* h-boron nitride (P6₃/mmc), V_B-N_B associate, at the measured lattice, charge -2, spin 1/2, about C1 symmetry, nucleus: B with 3 N at 1.43 to 1.48 Å, 2.39 Å from the atom with the most spin: HSE06 (remark: in a test radical the isotropic part was over 25% off the all-electron value) isotropic ¹¹B hyperfine coupling a -1.95 MHz, axial ¹¹B hyperfine coupling b (A∥ = a + 2b) 5.14 MHz